DFT results

At the r2SCAN+rVV10 level, C1 F2 O4 S1 in Cmm2, No. 35 shows a cell volume per atom of 13.7 Å3/atom. According to B3LYP, Ca2 O10 Pb1 Si2 Sn1 in P-1, No. 2 has a cell volume per atom of 13.0 Å3/atom. At the DFT (r2SCAN) level, C3 Mo2 W2(111) surface in Pmn2_1, No. 31 shows a γ_surf of 3.05 J m⁻². At the DFT (r2SCAN) level, LiMgSn2Ta3WO16 in Cmm2 shows a compression modulus of 157 GPa. According to DFT (r2SCAN), B2 Ni1 Rh1 W2(120) surface in Pmn2_1, No. 31 (NM calculation) has a vacuum work function of 5.00 eV. According to HSE06+D3, Bi4 Cu1 Dy2 Mg2 Ni1 in R3m, No. 160 has a cell volume per atom of 23.4 Å3/atom. At the r2SCAN+rVV10 level, ordered Hg0.25Cd0.75In2Se4 in P-4m2, No. 115 shows a formation energy of -0.68 eV per atom. According to r2SCAN+U, Cu3 Ge2 Nb2 O12(210) surface in Pn-3, No. 201 (remark: may be polar) has a γ_surf of 1.46 J m⁻². At the DFT (r2SCAN) level, Au3 La1 O6 in P-3m1, No. 164 shows a magnetization M of 0.00 Bohr magnetons per atom. According to HSEsol, Be3 H16 Mg4 Zn1 in Pm, No. 6 has a cell volume per atom of 9.1 Å3/atom. At the rev-vdW-DF2 level, Cu1 Na2 Sb1 in P6_3/mmc, No. 194 shows a calculated VBM–CBM gap of 0.00 eV. At the DFT (r2SCAN) level, La2 Mn3 O9 in P-3c1, No. 165 shows a maximum local magnetic moment of 2.39 μB, a saturation magnetic polarisation Js of 0.00 T and an energy gain of the FM state over the most stable alternative spin configuration of -74 meV per magnetic atom. According to DFT (r2SCAN), ZrNiPd2 in P63/mmc has a formation energy of -0.67 eV per atom. According to r2SCAN+rVV10, KNaAl2Te2Se2 in C2/c has a magnetization M of 0.00 Bohr magnetons per atom. At the DFT (r2SCAN) level, the (11-1) surface of LiPrSi2O6 in C2/c shows a γ_surf of 0.89 J m⁻². According to HSE06+D3, S1 Se5 W3 in Cmc2_1, No. 36 has a calculated direct gap Eg^dir of 1.81 eV, a calculated E_gap with SO coupling of 1.11 eV, a calculated density of 9.71 g cm⁻³ and an energy above the lowest-energy combination of other phases of 1 meV per atom. At the r2SCANh level, Co3 Cu2 Hf3 Sb3 Sc2 Sn2 in Imm2, No. 44 shows a formation energy of -0.62 eV per atom. At the DFT (r2SCAN) level, Al1 B1 Mn2 in P6_3/mmc, No. 194 shows a magnetization M of 0.00 Bohr magnetons per atom. At the r2SCAN+rVV10, without spin-orbit coupling, averaged at 300 K, over all directions level, Ba1 In2 Te4 in Cccm, No. 66 shows a direction-averaged hole mass of 0.51 m_0. At the DFT (r2SCAN) level, Ir2Si3S3 in R-3 shows a calculated density of 6.89 g cm⁻³, an energy above the lowest-energy combination of other phases of 1 meV per atom and an atomization energy per atom of 5.36 eV per atom. According to r2SCAN+U, FeVSi2O6 in P21/c has a magnetization M of 0.00 Bohr magnetons per atom. According to hybrid DFT (HSE06), ordered Cs0.5Li0.5CaReO5 in P2_1, No. 4 has a calculated VBM–CBM gap of 3.51 eV. According to DFT (PBEsol), Sc5Ir3 in P63/mcm has a calculated density of 8.97 g cm⁻³, an energy above the lowest-energy combination of other phases of 36 meV per atom and a DOS at the Fermi level of 0.78 per eV per atom. At the DFT (r2SCAN) level, K2Sc3Zr6O4N8 in Cm shows a magnetization M of 0.00 Bohr magnetons per atom. According to DFT (r2SCAN), Hf4NiAg2Te in Cmcm has a cell volume per atom of 20.3 Å3/atom. At the DFT (r2SCAN) level, Ge8 Hf2 Nb1 Sc1(116) surface in Imm2, No. 44 (remark: on the HfNbGe6 side of (116), with the saddle 0.01 eV below the gas) shows an Ea(H2(g) dissociative adsorption, r2SCAN) of 0 eV. At the DFT (r2SCAN) level, Al1 Hf3 N1 in Cmcm, No. 63 shows a formation energy of the most stable exchange antisite pair of 3.53 eV. According to r2SCAN+rVV10, dolomite-type MgSn(BO3)2 has a calculated density of 4.57 g cm⁻³, an energy above the lowest-energy combination of other phases of -34 meV per atom and an atomization energy per atom of 6.04 eV per atom. At the DFT (r2SCAN) level, In2GaAlN4 in I-4 shows a formation energy of -0.59 eV per atom. At the r2SCAN+U level, LiFeAsO3 in P1 shows a calculated density of 3.97 g cm⁻³. At the r2SCAN+U level, Al2 Ba1 K3 Mn2 O8 in P-4, No. 81 shows a maximum local magnetic moment of 4.04 μB, a saturation magnetic polarisation Js of 0.00 T and an energy gain of the FM state over the most stable alternative spin configuration of -2 meV per magnetic atom. According to DFT (r2SCAN), Al2 Ca2 Ge2 Te1 in R-3m, No. 166 has a magnetization M of 0.00 Bohr magnetons per atom.